HSE06 gives an In-on-Al substitution (In_{Al}) in tetragonal AlN (aluminum nitride) (space group P42/mnm) (1 in 32) a substitutional energy of 3.74 eV. rev-vdW-DF2 predicts that a Zn-on-In substitution (Zn_{In}) (site 1 of 4) in triclinic Ga4 In4 Se7 Te1 (space group P1) (1 in 8) (remark: doubtful: it includes the strain energy of another functional's geometry) has a substitutional energy of 0.37 eV. HSE06 predicts that a Hf-on-Ir substitution (Hf_{Ir}) in arsenopyrite-type IrN2 (1 in 16) (remark: doubtful: it includes the strain energy of another functional's geometry) has a substitutional energy of -2.43 eV. PBEsol gives a Be-on-Bi substitution (Be_{Bi}) in tetragonal Bi2 O2 Te1 (space group I4/mmm) (1 in 10) a substitutional energy of -0.84 eV. r2SCAN+D3(BJ)-ATM gives a Te-on-Ir substitution (Te_{Ir}) in rutile IrO2 (1 in 16) a substitutional energy of 0.90 eV. PET-OMat-S (machine-learned potential) gives an Ag-on-Mo substitution (Ag_{Mo}) in trigonal intermetallic TiTa2Mo6 (space group P-31m) (1 in 18) a substitutional energy of 2.15 eV. r2SCAN gives a Cd-on-Li substitution (Cd_{Li}) in orthorhombic LiCaSb (lithium calcium antimonide) (space group Pnma) (1 in 8) a substitutional energy of 1.66 eV. optB88-vdW gives a Sn-on-Al substitution (Sn_{Al}) (7-fold site) in rhombohedral intermetallic Mg3Ag2Al7 (space group R-3m) (1 in 28) (remark: doubtful: it includes the strain energy of another functional's geometry) a substitutional energy of 0.58 eV.